Compound	Space group	System	Theory	Remark	Result
Cd3Mg3S2Te4	P3m1	-	r2SCAN	without LO-TO splitting	ω_max(Γ) 374 cm^-1
ordered Si0.5Sn0.5	P3m1	-	GFN1-xTB (tight binding)	-	K0 59 GPa
GaZn2Y3	P-3m1	under biaxial strain of +2.4% in the (0001) plane, other dimensions fixed	SevenNet-0 (machine-learned potential)	-	energy relative to the unstrained structure 10.85 meV per atom; average in-plane stress (σxx + σyy)/2 (tensile > 0) 2.974 GPa
PICl6	P-421m	-	HSE06+D3	-	calculated min. direct gap 3.452 eV; median optical excitation energy 9.683 eV
ZrBi2Cu2O4SeS	Cmcm	-	r2SCAN	doubtful	harmonic mean of the directional hole effective masses 0.800 m_0
MgPb2SeTe2	I4/mmm	-	r2SCAN	-	D_calc 6.846 g cm⁻³; mean distance to the closest neighbouring atom 2.868 angstrom; cell parameter a 4.513 angstrom; cell length c 18.41 angstrom; average distance from the Mg site to its 6 nearest neighbors 3.075 angstrom
Ag2ClI	P3m1	+1.5% uniaxial strain along [11-20], other dimensions held	LDA	doubtful: this method may have relaxed the cell to another structure than the given one	calculated band gap 0.9 eV
IBr3	P-1	at 2 GPa	LDA	doubtful	average electron effective mass 0.29 m_0
ZrFe2Sb	P63/mmc	-	AM05	not the ground state	net magnetic moment μ 0.5 μ_B/atom
Al3P2As	P3m1	-	LDA	-	average electron effective mass 0.31 m_0
C18H8N4O2	C2/m	-	HSE06+D3(BJ)	-	average electron effective mass 1.36 m_0
KNiRhCl6	P-31c	-	HSE06	-	calculated band gap 3.7 eV
Pb3Mg3Se5Te	P3m1	-	HSE06	-	mean atomic volume 33 Å³ per atom
RuIr	P-3m1	-	r2SCAN	-	K0 359 GPa
ZnSr2O2Cl2	C2/m	-	r2SCAN+rVV10	-	mean atomic volume 20 Å³ per atom
ordered Ba0.25Ca0.75O	Pm-3m	in the SrCa3O4 lattice	WC	-	K0 147 GPa
Hf4SnC3	P63/mmc	-	PBEsol	-	E_f -0.9 eV atom⁻¹
PdPtSi2	P21/m	(100) in-plane biaxial strain of -3%	optB88-vdW	-	near-Fermi-level density of states (DOS, window half-width ≈ 0.2 eV) 0.253 states/eV per atom; energy relative to the unstrained structure 21.48 meV per atom; average in-plane stress (σxx + σyy)/2 (tensile > 0) -7.385 GPa
SnHf2	I4/mmm	(001) in-plane biaxial strain of +1.5%	HSE06	-	calculated band gap 0.0 eV
Cu2Mo	I4/mmm	-	SevenNet-0 (machine-learned potential)	without LO-TO splitting	ω_max(Γ) 202 cm^-1
AuCd2InSe4	I-42m	-	r2SCAN	-	mean atomic volume 28 Å³ per atom
Sc2YSb3	I4/mmm	-	vdW-DF3-opt1	-	near-Fermi-level density of states (DOS, window half-width ≈ 0.2 eV) 0.169 states/eV per atom
GaMg2CuTe4	I-42m	-	MACE-MPA-0 (machine-learned potential)	-	lowest optical phonon frequency at Γ (imaginary shown as negative) 55.35 cm^-1
ordered Hg0.2Mg0.8S	I-4	-	optB88-vdW	-	average electron effective mass 0.27 m_0
Pt2Ge3	P-3m1	-	r2SCAN	-	E_f -0.2 eV atom⁻¹
MoTiS3Se	R3m	-	r2SCAN+D3(BJ)	-	near-Fermi-level density of states (DOS, window half-width ≈ 0.2 eV) 0.353 states/eV per atom; shear modulus (VRH average) 31.20 GPa; Young's modulus (Voigt–Reuss–Hill average) 78.05 GPa; stiffness matrix element C11 185.0 GPa; stiffness matrix element C12 57.86 GPa; stiffness matrix element C13 12.44 GPa
Ni12CoSn3	P4/mmm	-	vdW-DF2	-	near-Fermi-level density of states (DOS, window half-width ≈ 0.4 eV) 0.964 states/eV per atom; spin polarization around the Fermi energy -31.77 %; maximum local spin moment 1.758 Bohr magnetons
PtAs	P63/mmc	-	HISS+SOC	-	near-Fermi-level density of states (DOS, window half-width ≈ 0.2 eV) 0.313 states/eV per atom; mean Fermi velocity ⟨vF⟩ 7.672 10⁵ m/s
Ni3Co4Fe3	P3m1	-	optB86b-vdW	-	near-Fermi-level density of states (DOS, window half-width ≈ 0.2 eV) 1.102 states/eV per atom; spin polarization around the Fermi energy -54.70 %; maximum local spin moment 2.449 Bohr magnetons
SrZrSe3	Pnma	-1% uniaxial strain along [001]	MACE-MPA-0 (machine-learned potential)	-	energy relative to the unstrained structure 0.527 meV per atom; applied uniaxial stress (σ > 0 for tension) -0.632 GPa
Au3PTe2S2	Pc	-	MS-B86bl	doubtful: it includes the strain energy of another functional's geometry	E_f 0.0 eV atom⁻¹
Nb2CaS6	C2/m	-	PBEsol	-	average electron effective mass 0.93 m_0